First-principles data

r²SCAN+rVV10 gives a short-circuited metal-insulator-metal stack (metal: Mo(110), insulator: wurtzite Al0.67Sc0.33N(0001)) (8 cation planes thick, ordered alloy with zigzag chains of the rarer cation, bcc Mo strained to fit the film, abrupt single-domain model, with Nb in place of the metal of the electrode's first plane at its top interface, polarized toward the top interface) (remark: not checked against measurements) an out-of-plane polarization P_z of the film's central structure, evaluated at zero field with the nonpolar layered hexagonal phase as the reference of 108.5 μC/cm2, an electric flux density at the center of the film of 109.4 μC/cm2, an out-of-plane strain ε_zz in the middle of the film (vs. bulk at the same in-plane lattice constants) of 0.3 % and a mean out-of-plane polar shift between the cation and anion sublattices in the bulk of 0.50 Å.